Simulation summary

compound & method & closest V contact distance at the base of the step [angstrom] & AIM atomic charge at the step's foot [e] & magnitude of the Hirshfeld spin moment at the step's foot [μ_B] \\
\hline
a single Pd adatom at a close-packed step of V(110) & DFT (PBEsol) & 2.47 & -0.90 & 0.00 \\